DFT results

* SnSiO4 in P2: PBEsol mean atomic volume 14.0 A^3/atom
* Ge3Si3N8 in P-6: PET-OMat-S (machine-learned potential) mean atomic volume 11.6 A^3/atom
* Ga3PBiSb in P3m1: HSEsol computed energy gap 0.00 eV
* A15 AlMo3: LDA N(E) within ~0.2 eV of EF 0.422 states/eV per atom
* Li2SeO3 in Cc: HSE06@PBE computed energy gap 5.01 eV
* MgZnO2 in P3m1, +1% biaxial strain in the (10-10) plane: GLLB-SC computed energy gap 3.79 eV [measured: Mg0.5Zn0.5O (alloy): band gap = 4.5 eV (film, metastable solid solution)]
* LaAlO3 in I4/mcm, -1.5% uniaxial strain along [001]: PET-MAD-S 1.6 (machine-learned potential) frequency of the lowest Γ-point optical mode (negative values denote imaginary frequencies) -65.18 cm-1
* Y2GeSnO7 in Cm: HSE06@PBE computed direct band gap 5.067 eV
* TiPt2Se6 in P-3m1, -2.4% biaxial strain in the (0001) plane: PBE+D3(BJ) mean atomic volume 20.1 A^3/atom
* Pb3S2Te in I4/mmm: r2SCAN+rVV10 formation enthalpy -0.59 eV atom⁻¹
* MnNbC in Pnc2: PBEsol longest C–X distance (X = first-shell neighbor) 2.118 Å
* silver(I,III) oxide (AgO) in P4_2/mmc: r2SCAN stiffness matrix element C13 116.5 GPa, stiffness matrix element C33 226.4 GPa, stiffness matrix element C44 2.93 GPa, Poisson's ratio (Voigt–Reuss–Hill average) 0.466, polycrystalline longitudinal sound velocity 4.298 km/s, transverse sound velocity vt of the polycrystalline aggregate 1.081 km/s
* ReMoP2 in P-3m1, lattice fixed to that of MoHfP2: PBE N(E) within ~0.2 eV of EF 0.684 states/eV per atom
* W3MoSe4Te4 in Pmm2, +1.5% biaxial strain in the (010) plane: PBE+D3(BJ) a-axis length 3.445 Å, lattice constant b 13.30 Å, unit-cell edge length c 5.952 Å, D_calc 8.973 g cm⁻³, mean NN distance 2.604 Å, shortest Mo nearest-neighbour distance 2.557 Å
* A15 Mo3Pt in Pm-3n, -0.8% uniaxial strain along [111]: WC N(E) within ~0.2 eV of EF 1.008 states/eV per atom
* Na3As-type rubidium arsenide, -1% equibiaxial strain in (0001): PBE (remark: doubtful) N(E) within ~0.2 eV of EF 0.092 states/eV per atom